Simulation summary

a-In-Ga-O (cation ratio In:Ga = 1:5), 14 non-hydroxyl O atoms (those within 4 Å of the defect) at interstitial H (charge -1; as a hydroxyl; nearest metals Ga at 2.2 Å, Ga at 2.4 Å, In at 2.7 Å, In at 3.0 Å and Ga at 3.2 Å); r2SCAN (remark: not checked against measurements; a learned potential made the glass; metals trap two of the electrons, and in HSE06 such forms are almost never as stable as charge +1; includes a lasting rearrangement of the glass; without the cell's charged background, about 0.2 eV higher per unit of positive charge); average O 1s XPS binding-energy shift (initial-state approximation, referenced to the same atoms without the defect) -0.10 eV
aqueous HF2⁻ cleaving the Si-Si bond of SiH2(NH2)-SiH3 (silicon-rich nitride, cluster model), 3 further explicit waters, etchant at 1 mol/L, associative path; LC-ωPBE-D3(BJ)/SMD//B3LYP-D4 (remark: this method missed its lab check); G(Int3) − G(separated reactants) at 25 °C (Int3: bond cleaved, new group on the centre) 18.6 kJ/mol; ΔG‡ of TS4 (H transfer) measured from the separated reactants at 25 °C 30.3 kJ/mol; Gibbs energy ΔG of the post-reactive complex relative to the reactants at infinite separation (25 °C) -115.6 kJ/mol
alpha-Ge, copper substitutional; DD-RSH-CAM (remark: an unsure finite-size correction; spin-orbit coupling matters here, and is left out; may be too deep; less sure for a partly filled d or f shell; this method missed its lab check); acceptor level (0/-) above Ev 0.12 eV; acceptor level (0/-) below Ec 0.60 eV [expt.: Ge (Fd-3m): defect level above the valence band 0.32 eV (for Cu, acceptor), defect level below the conduction band 0.26 eV (for Cu, acceptor)]
amorphous In-Ga oxide (In:Ga = 1:1), H atom (neighbours Ga at 1.63 Å (which has 2 O), In at 2.14 Å (5 O), In at 2.43 Å (5 O); nearest O at 2.57 and 2.63 Å) at an O vacancy holding one H (charge 0; as H on metal; the missing O was bonded to 3 In and 1 Ga; nearest metals Ga at 1.7 Å, In at 2.2 Å, In at 2.7 Å, In at 2.8 Å and Ga at 3.5 Å); HSE06 on r2SCAN geometries (remark: a learned potential made the glass; this form is never the stable one in HSE06); s-projected atomic spin population (PAW sphere) 0.032 electrons
ZrSiO4 [I41/amd], silicon vacancy adjacent to the hydrogen interstitial, charge -3; r2SCAN (remark: such values missed their lab check, which had only other elements); Zr 3d XPS binding energy shift from the pristine host (initial-state approximation, one atom 2.7 Å away from the defect center) -1.31 eV; Zr 3d XPS binding energy shift from the pristine host (initial-state approximation, one atom 2.9 Å away from the defect center) -1.53 eV; Zr 3d XPS binding energy shift from the pristine host (initial-state approximation, one atom 3.2 Å away from the defect center) -0.90 eV; initial-state Zr 3d core-level binding-energy shift relative to the perfect crystal, averaged over 2 atoms 3.6 Å from the defect center -1.54 eV; Zr 3d XPS binding energy shift from the pristine host (initial-state approximation, one atom 3.8 Å away from the defect center) -1.48 eV
Ir(acac)(CO)2 on Ir(100), acac: acetylacetonate; rev-vdW-DF2; change in zero-point vibrational energy (ZPVE) upon adsorption -0.08 eV; Bader charge on the adsorbate (net) -0.33 e; work function shift on adsorption at 1 adsorbate per 1.86 nm² -0.45 eV; top harmonic vibrational frequency of the adsorbed species 3046 cm^-1
MoSSe (Se-Mo-S upward) atop MoSSe (S-Mo-Se upward) in the stacking halfway from AbA BcB to AbA CaC, at -4% biaxial strain, sites lettered from the bottom, anions in capitals; rev-vdW-DF2 (remark: not checked against measurements; sensitive to the choice of valence shells); stacking energy relative to AbA BcB 12.30 meV per unit cell; interlayer distance between facing atomic planes 3.379 Å
β-Si3N4(0001) surface with 6.0 NH2 groups and 6.0 NH groups per nm², etch step (*N)SiF3 + COF2(g) → *N(COF) + SiF4(g) (COF2 breaking the last Si-N back bond; once the site has reacted with 2 HF; the site also has a dative bond), 1.50 nm² cell; HSE06-D3(BJ)//r2SCAN+rVV10 with a ωB97M-V cluster correction (remark: r2SCAN+rVV10 missed its lab check on barriers; a higher saddle may lie on the way; a lower path may exist; other bonds change too; the by-product is still bonded; the reference surface relaxed to a lower form; the saddle covers only a later part of the step; the saddle covers only part of the step); backward activation energy Ea,b (adsorbed products as reference) 3.31 eV
reactant complex of the gas-phase ligand exchange W((CH3)3CN)2(N(CH3)2)2 + AlH3 → WH((CH3)3CN)2(N(CH3)2) + AlH2(N(CH3)2), singlet; PBE0-D3(BJ)//ωB97X-D3(BJ) (remark: not checked against measurements); enthalpy change from the free reactants at 298 K -147.5 kJ/mol
the reaction CHC(CF3)O* + O* → CC(CF3)O* + OH* on Rh(100); optB88-vdW//rev-vdW-DF2 (remark: not checked against measurements); reaction energy E_rxn, non-interacting separate adsorbates 0.26 eV
ZrHfO4 [Pc], lanthanum on the zirconium site adjacent to yttrium on the hafnium site, polar orthorhombic phase, Hf and Zr in alternate (001) planes, charge -1, spin 1/2, about C1 symmetry, nucleus: Zr with 7 O at 2.03 to 2.31 Å, 2.13 Å from the atom with the most spin; r2SCAN on HSE06 geometries (remark: this charge is never the stable one; the isotropic part is numerically unsure by about 3 MHz; the isotropic part lacks core polarization; in a test radical the isotropic part was over 25% off the all-electron value); ⁹¹Zr isotropic hyperfine coupling constant 12.3 MHz
amorphous SiO2 with free surface OH in reconstructed form, with HF added at 5.5 per nm², recoil ejection of H from the surface, kick along the outward normal to the H atom and not to its ligands, which has 1 H-F bond to the surface or its ligands and lies 2.42 Å below the highest atom, 1.45 nm² cell at 0 K, one trajectory after a recoil of 6.378 eV; r2SCAN molecular dynamics (remark: a learned potential made the glass); ejection angle from the surface normal as the H clears the surface 21 deg; kinetic energy of H parallel to the surface at the moment of escape 0.03 eV; kinetic energy of the substrate when H clears the surface 0.25 eV; displacement of the most displaced slab atom as the hydrogen atom clears the surface 0.37 Å
phosphorus at the coincidence-lattice interface of molybdenum (110) with the (0001) face of β-phase Si3N4, one solute atom per 1.05 nm², matched at 15:2 surface cells, rotated by 19.5°, Si3N4 strained by 3.6% and 1.5%; PBEsol (remark: the same calculation in r2SCAN missed its lab check; an idealized interface, with no sites tried inside the Si3N4; the fracture surfaces are metastable; the parted face has a broken bond, near which the guest sits; includes a transfer of charge that parted faces wouldn't have); Rice-Wang change in work of separation per solute atom, solute on the Si3N4 fracture surface (negative if embrittling) 0.61 eV
gaseous P(NMe2), name: (dimethylamido)phosphorus; binary-encounter-Bethe (BEB) theory on G0W0 levels//ωB97X-D3(BJ) (remark: not checked against measurements); electron ionization (EI) cross-section peak energy 66 eV
CNH surface species on a NiAl(100) slab with aluminum termination; r2SCAN+rVV10//rev-vdW-DF2 (remark: the same calculation in rev-vdW-DF2 missed its lab check); formation energy taking CH4(g), NH3(g) and H2(g) as reference states 1.03 eV
C dangling bond (backed by three Si, a C adatom on the hollow site) with added H near the interface of SiO2 on the polar faces of 4H-SiC (model 3), 0.4 Å into the amorphous SiO2 from interface 1, the Si face, (0001), of 4H-SiC against SiO2; r2SCAN (remark: one site in one model; this method missed its lab check); C-H bond length, charge state 0 1.085 Å; harmonic C-H stretch wavenumber, charge state 0 3165 cm^-1; C-H stretch wavenumber with anharmonic correction, charge 0 3050 cm^-1; harmonic ν̃(C–D) for defect charge 0 2324 cm^-1; anharmonic ν(C-D), q = 0 2261 cm^-1